Relaxed structures from a DFT study of Sn(NMe2)4 adsorbed on bare β-Si3N4(0001)

They can include metastable forms and reference structures, such as a clean host or a free molecule. Learned potentials proposed many of the starting structures, and made any amorphous part.

A slab (C8H42N64Si45Sn), relaxed in r2SCAN+rVV10 with the first 60 atoms held:
160
Lattice="13.1581 0 0 -6.5791 11.3953 0 0 0 31" pbc="T T F"
H 10.907 0.976 5
H 6.859 1.361 5
H 1.971 1.461 5
H 4.328 4.775 5
H 0.28 5.159 5
H 8.55 5.26 5
H -2.251 8.573 5
H 6.859 8.957 5
H 1.971 9.058 5
H 4.546 1.866 5.36
H -0.657 2.727 5.36
H 9.268 3.005 5.359
H -2.033 5.664 5.36
H 5.922 6.525 5.36
H 2.689 6.803 5.359
H 4.546 9.463 5.36
H -0.657 10.323 5.36
H -3.89 10.602 5.359
N 8.772 0 6.197
Si 10.487 0.212 6.197
Si 7.731 1.379 6.197
Si 1.52 2.207 6.197
N -0.203 2.392 6.197
N 4.609 2.426 6.197
N 8.752 2.779 6.197
N 2.193 3.798 6.197
Si 3.908 4.011 6.197
Si 1.152 5.177 6.197
Si 8.099 6.006 6.197
N -1.97 6.225 6.197
N 6.376 6.191 6.197
N 2.173 6.577 6.197
N -4.386 7.597 6.197
Si -2.672 7.809 6.197
Si 7.731 8.975 6.197
Si 1.52 9.804 6.197
N -0.203 9.989 6.197
N 4.609 10.023 6.197
N -4.406 10.375 6.197
N 4.386 0 7.649
N 10.985 1.02 7.649
N 1.97 1.372 7.649
N 6.782 1.406 7.649
Si 5.059 1.591 7.649
Si -1.152 2.42 7.649
Si 9.251 3.586 7.649
N -2.193 3.799 7.649
N 4.406 4.818 7.649
N 0.203 5.205 7.649
N 8.549 5.171 7.649
Si -1.52 5.389 7.649
Si 5.427 6.218 7.649
Si 2.672 7.384 7.649
N 4.386 7.597 7.649
N -2.173 8.617 7.649
N 1.97 8.969 7.649
N 6.782 9.003 7.649
Si 5.059 9.188 7.649
Si -1.152 10.017 7.649
Si -3.908 11.183 7.649
Si 10.496 0.189 9.054
Si 7.751 1.391 9.06
Si 1.495 2.211 9.064
N -0.223 2.368 9.103
N 4.646 2.402 9.122
N 8.727 2.818 9.112
N 2.188 3.795 9.111
Si 3.912 3.977 9.064
Si 1.149 5.195 9.089
Si 8.072 6.021 9.063
N -1.932 6.228 9.106
N 6.344 6.159 9.113
N 2.149 6.609 9.099
N -4.38 7.611 9.118
Si -2.645 7.8 9.126
Si 7.748 8.998 9.057
Si 1.508 9.792 9.112
N 4.634 10.013 9.1
N -4.405 10.411 9.107
N 2.198 11.391 9.102
N -0.226 9.939 9.158
N 10.923 1.067 10.494
N 6.816 1.295 10.534
N 2.047 1.431 10.525
N 4.308 4.818 10.53
N 0.197 5.09 10.535
N 8.581 5.244 10.527
N 6.77 8.9 10.491
Si 5.092 1.57 10.646
Si -1.164 2.443 10.611
Si 9.236 3.631 10.627
N 10.946 3.806 10.585
Si -1.534 5.397 10.625
Si 5.391 6.187 10.632
Si 2.65 7.374 10.612
N 4.369 7.581 10.616
N -2.255 8.628 10.633
N 2.065 9.03 10.571
Si 5.051 9.168 10.604
Si -3.904 11.191 10.626
Si -1.14 9.955 10.687
N -2.162 11.362 10.695
Si 10.482 0.036 11.735
Si 7.985 1.496 11.734
Si 7.895 9.036 11.731
Si 1.346 2.34 11.771
Si 3.87 3.751 11.767
Si 7.862 6.154 11.757
Si 1.242 5.213 11.886
N -0.239 2.376 12.024
N 8.728 2.878 12.045
N -1.969 6.229 11.999
N 2.071 6.593 11.968
Si -2.704 7.681 12.034
Si 1.616 9.808 12.035
N 4.662 10.044 11.996
N -4.526 10.434 11.98
N 8.812 0.065 12.136
N 4.689 2.401 12.054
N 6.286 6.112 12.053
N -0.101 9.768 12.134
N 2.213 3.761 12.232
N 8.676 7.588 12.205
H 0.397 5.12 13.316
H -2.512 10.497 13.548
H 2.97 7.276 13.576
H 4.099 8.64 13.556
H -1.217 5.554 13.728
N -2.371 8.37 13.716
N 2.074 9.206 13.708
Sn -0.17 8.601 13.931
C 3.186 8.246 14.001
H -3.983 9.695 14.073
C -2.902 9.686 14.159
C -0.279 5.533 14.278
H -2.783 6.368 14.353
H 6.125 0.167 14.543
H 3.378 10.676 14.487
H 1.682 11.176 14.49
C 2.349 10.34 14.639
C -2.919 7.386 14.702
N 0.156 6.717 14.803
H -3.986 7.574 14.822
H -0.134 4.67 14.934
H 3.304 8.196 15.082
H -2.621 9.824 15.2
H 2.122 6.105 15.338
N -0.334 9.747 15.611
C -0.519 11.179 15.565
H -2.421 7.52 15.662
H 2.235 9.979 15.661
C 1.239 6.583 15.772
H 5.07 0.079 15.946
H 6.809 0.31 16.177
H 1.533 7.559 16.155
H 0.894 5.979 16.619
H -0.548 8.121 16.929
C -0.628 9.208 16.916
H -1.648 9.47 17.252
H 0.063 9.603 17.678

A slab (C8H42N64Si45Sn), relaxed in r2SCAN+rVV10 with the first 60 atoms held:
160
Lattice="13.1581 0 0 -6.5791 11.3953 0 0 0 31" pbc="T T F"
H 10.907 0.976 5
H 6.859 1.361 5
H 1.971 1.461 5
H 4.328 4.775 5
H 0.28 5.159 5
H 8.55 5.26 5
H -2.251 8.573 5
H 6.859 8.957 5
H 1.971 9.058 5
H 4.546 1.866 5.36
H -0.657 2.727 5.36
H 9.268 3.005 5.359
H -2.033 5.664 5.36
H 5.922 6.525 5.36
H 2.689 6.803 5.359
H 4.546 9.463 5.36
H -0.657 10.323 5.36
H -3.89 10.602 5.359
N 8.772 0 6.197
Si 10.487 0.212 6.197
Si 7.731 1.379 6.197
Si 1.52 2.207 6.197
N -0.203 2.392 6.197
N 4.609 2.426 6.197
N 8.752 2.779 6.197
N 2.193 3.798 6.197
Si 3.908 4.011 6.197
Si 1.152 5.177 6.197
Si 8.099 6.006 6.197
N -1.97 6.225 6.197
N 6.376 6.191 6.197
N 2.173 6.577 6.197
N -4.386 7.597 6.197
Si -2.672 7.809 6.197
Si 7.731 8.975 6.197
Si 1.52 9.804 6.197
N -0.203 9.989 6.197
N 4.609 10.023 6.197
N -4.406 10.375 6.197
N 4.386 0 7.649
N 10.985 1.02 7.649
N 1.97 1.372 7.649
N 6.782 1.406 7.649
Si 5.059 1.591 7.649
Si -1.152 2.42 7.649
Si 9.251 3.586 7.649
N -2.193 3.799 7.649
N 4.406 4.818 7.649
N 0.203 5.205 7.649
N 8.549 5.171 7.649
Si -1.52 5.389 7.649
Si 5.427 6.218 7.649
Si 2.672 7.384 7.649
N 4.386 7.597 7.649
N -2.173 8.617 7.649
N 1.97 8.969 7.649
N 6.782 9.003 7.649
Si 5.059 9.188 7.649
Si -1.152 10.017 7.649
Si -3.908 11.183 7.649
Si 10.497 0.19 9.065
Si 7.757 1.4 9.064
Si 1.489 2.211 9.059
N -0.236 2.376 9.109
N 4.652 2.416 9.111
N 8.757 2.82 9.121
N 2.177 3.797 9.117
Si 3.906 3.98 9.062
Si 1.144 5.204 9.128
Si 8.079 6.016 9.061
N 6.355 6.149 9.11
N 2.151 6.608 9.102
N -4.385 7.603 9.1
Si -2.655 7.804 9.114
Si 7.748 8.996 9.054
Si 1.503 9.792 9.09
N -0.221 9.951 9.1
N 4.638 10.018 9.103
N -4.412 10.405 9.101
N 2.198 11.391 9.115
N -1.914 6.23 9.158
N 10.899 1.055 10.529
N 6.829 1.321 10.529
N 2.057 1.417 10.497
N 4.324 4.812 10.524
N 8.623 5.249 10.535
N 6.775 8.934 10.496
N 2.066 9.017 10.549
N 4.402 -0.001 10.609
Si 5.101 1.579 10.63
Si -1.161 2.422 10.63
Si 9.255 3.622 10.646
N 0.24 5.136 10.64
Si 5.397 6.182 10.623
Si 2.683 7.363 10.611
N 4.395 7.579 10.569
N -2.277 8.669 10.573
Si 5.05 9.166 10.608
Si -1.147 10.008 10.606
Si -3.892 11.191 10.607
N -2.18 3.843 10.69
Si -1.47 5.433 10.69
Si 1.38 2.331 11.737
Si 7.864 6.165 11.732
Si 7.889 9.063 11.738
Si 7.97 1.469 11.767
Si 3.9 3.737 11.758
Si 3.882 11.385 11.77
Si 1.412 9.882 11.863
N -0.199 2.277 11.989
N 4.725 2.394 12.05
Si 1.291 5.23 12.041
N 6.296 6.117 12.043
N 2.188 6.587 11.99
Si -2.729 7.886 12.039
N -0.184 9.914 11.965
N 4.63 9.989 12.025
N -4.443 10.411 12.002
N 8.747 2.842 12.05
N -1.831 6.423 12.128
N 8.689 7.597 12.126
N 8.792 0.019 12.232
N 2.251 3.729 12.202
H 1.968 8.119 13.092
H -1.087 3.867 13.635
H -1.166 10.246 13.649
H -2.895 10.625 13.615
N 0.57 5.207 13.732
N -2.465 8.561 13.717
Sn -0.804 6.943 13.942
H 1.72 9.825 13.92
C 1.768 8.716 14.021
C -2.133 9.979 14.05
H 0.424 3.142 14.169
C -0.193 4.035 14.229
H 2.385 6.156 14.337
H 9.967 5.177 14.398
H -3.991 7.245 14.48
H -4.39 8.971 14.497
C -3.591 8.237 14.639
H 2.709 8.576 14.577
H 2.261 4.428 14.736
C 1.717 5.373 14.68
N 0.608 8.226 14.695
H -2.15 10.076 15.134
H -0.453 4.216 15.268
C -2.861 5.257 15.437
N -1.741 6.16 15.572
H 0.223 10.104 15.608
H 1.327 5.618 15.668
H -3.222 8.301 15.662
H 10.553 4.236 15.763
C 0.277 9.035 15.854
H 9.439 5.584 16.045
H -0.687 8.747 16.274
H 1.034 8.91 16.642
C -1.171 6.116 16.897
H -0.266 6.719 16.967
H -0.906 5.087 17.201
H -1.881 6.492 17.651

A slab (C8H42N64Si45Sn), relaxed in r2SCAN+rVV10 with the first 60 atoms held:
160
Lattice="13.1581 0 0 -6.5791 11.3953 0 0 0 31" pbc="T T F"
H 10.907 0.976 5
H 6.859 1.361 5
H 1.971 1.461 5
H 4.328 4.775 5
H 0.28 5.159 5
H 8.55 5.26 5
H -2.251 8.573 5
H 6.859 8.957 5
H 1.971 9.058 5
H 4.546 1.866 5.36
H -0.657 2.727 5.36
H 9.268 3.005 5.359
H -2.033 5.664 5.36
H 5.922 6.525 5.36
H 2.689 6.803 5.359
H 4.546 9.463 5.36
H -0.657 10.323 5.36
H -3.89 10.602 5.359
N 8.772 0 6.197
Si 10.487 0.212 6.197
Si 7.731 1.379 6.197
Si 1.52 2.207 6.197
N -0.203 2.392 6.197
N 4.609 2.426 6.197
N 8.752 2.779 6.197
N 2.193 3.798 6.197
Si 3.908 4.011 6.197
Si 1.152 5.177 6.197
Si 8.099 6.006 6.197
N -1.97 6.225 6.197
N 6.376 6.191 6.197
N 2.173 6.577 6.197
N -4.386 7.597 6.197
Si -2.672 7.809 6.197
Si 7.731 8.975 6.197
Si 1.52 9.804 6.197
N -0.203 9.989 6.197
N 4.609 10.023 6.197
N -4.406 10.375 6.197
N 4.386 0 7.649
N 10.985 1.02 7.649
N 1.97 1.372 7.649
N 6.782 1.406 7.649
Si 5.059 1.591 7.649
Si -1.152 2.42 7.649
Si 9.251 3.586 7.649
N -2.193 3.799 7.649
N 4.406 4.818 7.649
N 0.203 5.205 7.649
N 8.549 5.171 7.649
Si -1.52 5.389 7.649
Si 5.427 6.218 7.649
Si 2.672 7.384 7.649
N 4.386 7.597 7.649
N -2.173 8.617 7.649
N 1.97 8.969 7.649
N 6.782 9.003 7.649
Si 5.059 9.188 7.649
Si -1.152 10.017 7.649
Si -3.908 11.183 7.649
N 8.779 0.013 9.119
Si 10.513 0.203 9.127
Si 7.749 1.401 9.057
Si 1.508 2.195 9.112
N 4.635 2.417 9.1
N 8.754 2.814 9.107
N 2.198 3.794 9.101
Si 3.917 3.987 9.054
Si 1.172 5.19 9.06
Si 8.074 6.009 9.064
N -1.934 6.2 9.122
N 6.356 6.166 9.103
N 2.148 6.616 9.112
N 8.767 7.594 9.111
Si -2.667 7.776 9.064
Si 7.727 8.994 9.09
Si 1.493 9.819 9.063
N -0.235 9.958 9.113
N 4.647 10.026 9.106
N -4.43 10.408 9.099
N -0.226 2.342 9.158
N 6.77 1.303 10.49
N 4.345 4.865 10.494
N 0.237 5.093 10.534
N 8.626 5.229 10.525
N -2.271 8.616 10.53
N 6.775 8.889 10.536
N 2.002 9.043 10.528
N 10.903 1.031 10.634
N 2.066 1.433 10.571
Si 5.051 1.571 10.603
Si 9.254 3.595 10.625
Si -1.487 5.369 10.646
Si 5.415 6.242 10.611
Si 2.656 7.43 10.627
N 4.367 7.605 10.586
Si 5.045 9.196 10.626
Si -1.188 9.985 10.632
Si -3.929 11.173 10.611
N -2.21 11.379 10.615
Si -1.14 2.359 10.686
N -2.162 3.766 10.694
Si 7.895 1.44 11.731
Si 3.904 3.835 11.736
Si 1.406 5.295 11.733
Si 7.925 6.139 11.771
Si -2.709 7.55 11.767
Si 1.283 9.953 11.757
Si 7.821 9.012 11.887
Si 10.454 0.085 12.035
Si 1.618 2.211 12.034
N 4.662 2.446 11.996
N 8.632 2.837 11.979
N 6.34 6.174 12.024
N 2.149 6.677 12.045
N 4.609 10.028 12.001
N -4.507 10.391 11.967
N -0.099 2.172 12.132
N 2.234 3.863 12.136
N -1.891 6.199 12.054
N -0.293 9.911 12.053
N 8.792 7.559 12.232
N 2.097 11.387 12.205
H 6.984 8.93 13.327
H 4.093 1.024 13.547
H 10.639 2.904 13.545
H -3.627 11.067 13.586
N 10.786 0.777 13.718
N 2.074 1.61 13.708
H 5.367 9.36 13.734
Sn -0.173 1.017 13.932
C 3.18 0.643 14.001
H 9.171 2.1 14.075
C 10.252 2.093 14.159
C 6.304 9.344 14.286
H 3.802 10.17 14.36
H 3.391 3.069 14.487
H 1.698 3.584 14.489
H -0.44 3.979 14.504
C 2.359 2.742 14.639
C 3.661 11.189 14.705
N 6.733 10.532 14.809
H 2.592 11.373 14.823
H 6.448 8.483 14.945
H 3.306 0.601 15.081
H 10.534 2.235 15.199
H -4.467 9.922 15.376
C -0.516 3.612 15.531
N -0.333 2.18 15.6
H 2.24 2.383 15.66
H 4.156 11.329 15.666
C -5.354 10.408 15.793
H -1.51 3.915 15.898
H 0.228 4.145 16.142
H -5.062 11.388 16.167
H 7.448 9.816 16.644
H 12.595 0.575 16.939
C -0.642 1.662 16.91
H 11.494 1.929 17.233
H 0.044 2.067 17.671
